{"formula": "GdAgSi", "sg": "#189", "case": "(0001)-oriented surface, terminated by Gd₃Si over Ag₃Si₂ and, on the other side, terminated by Ag₃Si₂ over Gd₃Si", "xc": "r2SCAN meta-GGA", "mean surface energy [J/m²]": 1.60, "mean tensile surface stress averaged over directions [N/m]": 1.0}
{"formula": "TiTaMoGa", "sg": "P4mm", "case": "(100) surface, ending in MoGa over TiTa and, on the other side, ending in TiTa over MoGa", "xc": "r2SCAN meta-GGA", "mean surface energy [J/m²]": 2.81, "mean tensile surface stress averaged over directions [N/m]": 1.6}